Computed values

Compound, Space group, Functional, Result, observed
Ba2 Bi1 In1 Se5, #36, GW (G0W0 from r2SCAN), calculated band gap 2.08 eV, band gap 1.4 eV
Cu1 La1 S3 Sn1, #11, r2SCAN meta-GGA, calculated SOC-corrected minimum direct gap 0.91 eV, -
F8 Ni1 Sb2, #15, r2SCAN+U, energy separation to the next valence band of the same spin 0.00 eV, -
Ag1 Nb5, #65, r2SCAN meta-GGA, ΔHf 0.12 eV/atom, -
LaZnAsSe, R-3m, r2SCAN+rVV10 shifted to the HSE06 gap, calculated absorption edge offset above Eg 0.78 eV; direct-transition absorption onset at α = 10 × 10⁴ cm⁻¹ 2.41 eV; direct absorption coefficient at 589 nm 3.6 per μm; limiting efficiency of a 0.5-micrometre-thick solar cell based on the direct absorption spectrum 14.3 %, -
Cr1 Na3 S6 Zr2, #12, r2SCAN meta-GGA, shortest Cr–S bond length 2.48 Å; shortest Zr–S bond length 2.58 Å; shortest Na–S bond length 2.80 Å, -
Co1 Cu5 Pd6, #71, r2SCAN meta-GGA, ρλ along the worst axis 16.8 ×10⁻¹⁶ Ω m²; spin polarisation of the current 62 %, -
Bi2 Zr5, #15, r2SCAN meta-GGA, ρλ along the worst axis 40.0 ×10⁻¹⁶ Ω m², -
MnRh4Ga3, Pmmm, r2SCAN meta-GGA, Mn 3d orbital occupancy per atom 5.5; occupied Mn 3d band center relative to the Fermi level -3.02 eV; Rh 4d orbital occupancy per atom 8.4; occupied Rh 4d band center relative to the Fermi level -2.92 eV; Ga 4s orbital occupancy per atom 1.0; occupied Ga 4s band center relative to the Fermi level -7.89 eV, -
RbSe6, C2/c, r2SCAN+rVV10, ΔHf -0.33 eV/atom, -
Ga1 La2 Zn3, #69, r2SCAN meta-GGA, real part of the dielectric function at 633 nm -2.9; Im(ε) at 633 nm 16, -
Fe4 Si2 Tm1, #58, r2SCAN meta-GGA, elastic constant C44 61.2 GPa; elastic constant C55 118 GPa; elastic constant C66 92.9 GPa, -
Cu1 Ge1 O1 Pa1, #129, r2SCAN meta-GGA, DOS at the Fermi level (SOC included) 0.20 per eV per atom, -
B1 Zn23 Zr6, #225, r2SCAN meta-GGA, Zr 4d orbital occupancy per atom 3.6; occupied Zr 4d band center relative to the Fermi level -2.19 eV; Zn 3d orbital occupancy per atom 10; occupied Zn 3d band center relative to the Fermi level -7.91 eV; B 2p orbital occupancy per atom 2.6; occupied B 2p band center relative to the Fermi level -2.41 eV, -
NbVGe4, C2/m, r2SCAN meta-GGA, ΔHf -0.15 eV/atom, -
Ba1 Ge1 O4 Sr1, #11, r2SCAN meta-GGA, electric field gradient (EFG) Vzz at barium nuclei -9.41 ×10²¹ V/m²; EFG asymmetry parameter η at the Ba site 0.32; size of the Ba NMR quadrupolar coupling CQ 53.7 MHz; highest ν_NQR(Ba) 27.3 MHz; electric field gradient (EFG) Vzz at strontium nuclei -6.33 ×10²¹ V/m²; EFG asymmetry parameter η at the Sr site 0.39, -
Ba6 Pd2 S1, #14, r2SCAN meta-GGA, electric field gradient (EFG) Vzz at sulfur nuclei 1.59 ×10²¹ V/m²; EFG asymmetry parameter η at the S site 0.12; size of the S NMR quadrupolar coupling CQ 2.66 MHz; highest ν_NQR(S) 1.33 MHz, -
Au4 Cu1 Sc1, #123, r2SCAN meta-GGA, ΔHf -0.40 eV/atom, -
Ag5 Mg2 Zn2, #187, r2SCAN meta-GGA, electric field gradient (EFG) Vzz at zinc nuclei 2.61 ×10²¹ V/m²; EFG asymmetry parameter η at the Zn site 0.03; size of the Zn NMR quadrupolar coupling CQ 7.70 MHz; highest ν_NQR(Zn) 2.31 MHz, -
Pd6 Sn1 V1, #123, r2SCAN meta-GGA, density of states at the Fermi level 0.39 per eV per atom, -
As2 Hf1 Pd1, #129, r2SCAN meta-GGA, density of states at the Fermi level 0.60 per eV per atom, -
Cu1 Fe1 O8 P2 Rb1, #14, r2SCAN+U, maximum spin moment within an atomic sphere 4.03 μ_B; energy change from the most favourable altermagnetic order to the most favourable competing order -5.1 meV per magnetic atom, -
Cu10Al3, P63/m, r2SCAN meta-GGA, shortest Cu–Al bond length 2.55 Å; nearest-neighbour spacing d(Cu–Cu) 2.55 Å, -
Au1 P1 Sc4 Se2, #10, r2SCAN meta-GGA, elastic constant C11 141 GPa; elastic constant C12 49.0 GPa; elastic constant C13 73.6 GPa; elastic constant C22 151 GPa; elastic constant C23 66.6 GPa; elastic constant C33 122 GPa, -
Al1 La3 Sn3, #12, r2SCAN meta-GGA, DOS at the Fermi level (SOC included) 0.69 per eV per atom, -
Cl6 Li1 Pb2 Tl1, #146, r2SCAN+rVV10, shortest Li–Cl bond length 2.60 Å; shortest Pb–Cl bond length 2.84 Å; shortest Tl–Cl bond length 3.05 Å, -
C23H15BrO, #4, r2SCAN+rVV10, Br 4p orbital occupancy per atom 5.0; occupied Br 4p band centre relative to the VBM -3.07 eV, -
Ni2 P3 Sr3, #63, r2SCAN meta-GGA, "ωp 1.98 eV; Fermi velocity vF (rms) 3.25 ×10⁵ m/s; product of resistivity and mean free path 45.7 ×10⁻¹⁶ Ω m²; ωp,min 0.80 eV; largest principal plasma frequency 3.16 eV; product of resistivity and electron mean free path along the most favourable axis 19.7 ×10⁻¹⁶ Ω m²", -
Ni1 Pd1 Pt4, #123, r2SCAN meta-GGA, reflectivity at 450 nm 67 %; reflectivity at 550 nm 71 %; reflectivity at 633 nm 75 %; reflectivity at 650 nm 75 %, -
Mg2 Na1 Np1 O6, #146, r2SCAN meta-GGA, energy above the hull (EAH) 93 meV atom⁻¹; cohesion energy 5.25 eV/atom; crystallographic density Dx 5.54 g/cc; spin-orbit-corrected formation energy per atom -2.703 eV/atom, -
Ir1 Rh1 W2, #25, r2SCAN meta-GGA, DOS at the Fermi level (SOC included) 0.63 per eV per atom; spin-orbit-corrected cohesive energy E_coh 6.93 eV/atom, -
Fe3 Ge1, #223, r2SCAN meta-GGA, unscreened Drude ħω_p 4.54 eV; lowest plasmon excitation energy 19.43 eV; LSPR quality factor −ε′/ε″ (λ = 633 nm) 0.14; fraction of incident sunlight absorbed by an opaque specimen 38 %; T_vis of a 10 nm film 16 %; absorptive part ε2 of the interband dielectric function averaged from 800 to 2500 nm 31, -